DFT results

F on O's site in amorphous In-Ga-Zn oxide (In:Ga:Zn = 1:2:1), at an O site originally bonded to Ga at 1.95 Å, Ga at 1.98 Å, Zn at 2.03 Å, In at 2.16 Å, Fermi level at the conduction band minimum, against ½F2 and ½O2 by HSE06 (relaxed in HSE06) (remark: a learned potential made the glass; not checked against measurements; one site in one model; includes a lasting rearrangement of the glass) => ΔEf (charge +1) -0.77 eV
atomic Ru adsorbed on Al-terminated RuAl(100) precovered with 7.4 Al per nm², 1.07 nm² cell by r2SCAN+rVV10//rev-vdW-DF2 (remark: the same calculation in rev-vdW-DF2 missed its lab check on clean surfaces) => formation energy with respect to Ru(s) 0.15 eV, E_ads − E_ads(clean surface), positive if weaker -1.67 eV